Computed values

formula  case  method  remark  energy of the transition state relative to the gas-phase reactant [eV]
bond scission in HCOOH* to give HCO* and OH* on Ru(0001) with a pre-existing CH3 adlayer of density 5.9 nm⁻²  surface cell area 1.02 nm²  optB88-vdW//rev-vdW-DF2  the same calculation in rev-vdW-DF2 missed its lab check on clean surfaces' barriers; any barrier to entering the layer is left out  -0.65